DFT results

## Pt₂NiCuAl₆ (space group P3m1, No. 156), Ge on the Al site (next to 3 Cu and 3 Pt), 1 of 24 replaced
optB88-vdW results
remark: doubtful: it includes the strain energy of another functional's geometry
substitution energy E_sub: 1.5 eV

## TiMnRuSi (space group F4̄3m, No. 216), Ga on the Si site, 1 of 8 replaced
r2SCAN results
density of electronic states g(E) within roughly 0.4 eV on either side of the Fermi level: 0.601 states/eV per atom
electron spin polarization in an energy window around EF: -73.72 %
total spin magnetic moment of the cell: 8.864 Bohr magnetons
maximum local spin moment: 2.240 Bohr magnetons

## HgZn₃STe₃ (space group P3m1, No. 156), neutral Te monovacancy (next to 3 Hg and 1 Zn), 32-atom host supercell, chemical potentials taken from the elemental phases
r2SCAN+SOC results
remark: doubtful: it includes the strain energy of another functional's geometry
E_form: 1.2 eV

## Ga₃Al₃Sb₂PAs₃ (space group Cm, No. 8)
evGW0@PBEsol results
theoretical E_gap: 1.3 eV

## V2MoFe (space group Fm-3m), Ru substituting for Fe, 1 in 8
HSE06 results
substitution energy E_sub: -2.1 eV

## MgY3Ir2RhZn2 (space group Amm2)
optB88-vdW results
remark: doubtful: it includes the strain energy of another functional's geometry
heat of formation: -0.7 eV per atom

## RhPtNi2 (space group I-4m2), (100) surface, 7.3 Å film
PBEsol results
surface energy: 2.5 J m-2

## Co₃Al₄ (space group R3̄m, No. 166), (101̄1)-oriented surface, thickness t = 10.2 Å
PBEsol results
magnetic moment per atom: 0.1 μ_B/atom

## Zr₂ZnN (space group P6₃/mmc, No. 194), B on the N site, with 25% boron
optPBE-vdW results
density of electronic states g(E) within roughly 0.4 eV on either side of the Fermi level: 0.664 states/eV per atom

## Ti2Ru3Ga (space group P-3m1), neutral Ti-on-Ru antisite (next to 1 Ga, 6 Ru and 7 Ti), 36-atom cell
HSE06 results
density of electronic states g(E) within roughly 0.4 eV on either side of the Fermi level: 0.350 states/eV per atom

## Zr₄TaN₄ (space group I4/m, No. 87), (001)-oriented surface, thickness t = 9.2 Å
optPBE-vdW results
remark: doubtful: it includes the strain energy of another functional's geometry
surface energy: 1.7 J m-2

## HfTaTi₂Se₈ (space group Cm, No. 8)
HSE06+D3(BJ) results
density of electronic states g(E) within roughly 0.4 eV on either side of the Fermi level: 0.290 states/eV per atom